Calculated properties

* α-cristobalite SiO2(101) with a single-silanol density of 4.9 nm⁻², band of the Hf-O stretch of OH bonded to Hf (mixed with the bend of OH bonded to Hf; the 3rd highest in wavenumber of 3 such; 2 modes per cell) at the reacting site before the step Hf-O-H* + AlMe3 → Hf-O-AlMe2* + CH4 (earlier: HfCl4 binds at O-H and loses Cl as HCl, then H2O replaces the grafted group's Cl with OH, releasing HCl (three times)), 1.6 nm² surface cell: r2SCAN+rVV10 average interatomic distance in the bonds that stretch 2.016 Å, Cartesian IFC between the bonded atoms in the bond direction 15.1 eV/Å², share of the assigned vibration in the band 61 %